Computed values

| Crystal | System | Functional | Remark | Result |
|---|---|---|---|---|
| amorphous Ga-Zn oxide (Ga:Zn = 1:5) | O atom (bonded to 3 Zn; 3.45 Å from the defect) at an O vacancy holding two H (charge +2; as one H on metal and a hydroxyl; the missing O was bonded to 4 Zn; nearest metals Zn at 2.1 Å, Zn at 2.2 Å, Zn at 2.3 Å, Zn at 2.8 Å and Zn at 3.7 Å) | LAK on r²SCAN geometries | such values missed their lab check; a learned potential made the glass | ¹⁷O QCC (C_Q) 2.88 MHz |
| amorphous phase of In-Ga-Zn-O with 3:1:2 cation stoichiometry | O atom (bonded to 1 Ga and 3 Zn at 1.92 to 2.02 Å), sample 3, generated by quenching, no defect introduced | r2SCAN meta-GGA | such values missed their lab check; a learned potential made the glass | ¹⁷O QCC (C_Q) 0.74 MHz; electric-field-gradient (EFG) asymmetry η 0.39 |
| amorphous InGaZnO₄ generated with a cooling rate of 3 K/ps | O atom (bonded to 2 In, 1 Ga and 1 Zn; 3.21 Å from the defect) at an O vacancy (charge +2; the missing O was bonded to 2 In, 1 Ga and 1 Zn; nearest metals Zn at 2.0 Å, In at 2.4 Å, Ga at 2.6 Å, In at 2.8 Å and Zn at 3.2 Å) | r2SCAN meta-GGA | such values missed their lab check; a learned potential made the glass | ¹⁷O QCC (C_Q) -4.12 MHz; electric-field-gradient (EFG) asymmetry η 0.44 |
| amorphous Ga-Zn oxide (Ga:Zn = 2:1) | O atom (neighbours Ga at 1.84 Å (which has 4 O), Ga at 1.84 Å (3 O), Zn at 1.96 Å (4 O); 2.39 Å from the defect) at an O vacancy holding one H (charge -1; as H on metal; the missing O was bonded to 3 Ga; nearest metals Ga at 1.8 Å, Ga at 2.4 Å, Ga at 2.5 Å, Ga at 2.6 Å and Zn at 3.0 Å) | LAK on r²SCAN geometries | such values missed their lab check; a learned potential made the glass; metals trap two of the electrons, and in HSE06 such forms are almost never as stable as charge +1 | ¹⁷O QCC (C_Q) 5.07 MHz; electric-field-gradient (EFG) asymmetry η 0.43 |
| amorphous In-Ga-Zn oxide (In:Ga:Zn = 2:2:1) | O atom (bonded to 2 In and 1 Ga; 3.12 Å from the defect) at interstitial H (charge +1; as a hydroxyl; nearest metals Zn at 2.4 Å, Zn at 2.4 Å, In at 2.7 Å, In at 3.4 Å and Ga at 3.5 Å) | r2SCAN meta-GGA | such values missed their lab check; a learned potential made the glass | ¹⁷O QCC (C_Q) 4.04 MHz; electric-field-gradient (EFG) asymmetry η 0.56 |
| a-Ga₂O₃ | O atom (bonded to 3 Ga; 3.11 Å from the defect) at interstitial H (charge +1; as a hydroxyl; nearest metals Ga at 2.4 Å, Ga at 2.5 Å, Ga at 2.6 Å, Ga at 2.6 Å and Ga at 2.7 Å) | r2SCAN meta-GGA | such values missed their lab check; a learned potential made the glass | ¹⁷O QCC (C_Q) 6.95 MHz; electric-field-gradient (EFG) asymmetry η 0.26 |
| amorphous phase of In-Ga-Zn-O with 1:1:2 cation stoichiometry | O atom (bonded to 1 Ga and 2 Zn at 1.83 to 1.97 Å), sample 2, generated by quenching, no defect introduced | r²SCAN with semicore states | such values missed their lab check; a learned potential made the glass | ¹⁷O QCC (C_Q) 5.18 MHz |
| amorphous phase of In-Ga-Zn-O with 1:2:1 cation stoichiometry | O atom (bonded to 1 Ga and 2 Zn; 3.48 Å from the defect) at an O vacancy holding two H (charge 0; as two H on metals; the missing O was bonded to 1 In, 2 Ga and 1 Zn; nearest metals Zn at 1.9 Å, Ga at 2.0 Å, In at 2.2 Å, Ga at 3.0 Å and Ga at 3.2 Å) | LAK on r²SCAN geometries | such values missed their lab check; a learned potential made the glass; includes a lasting rearrangement of the glass | ¹⁷O QCC (C_Q) 3.24 MHz |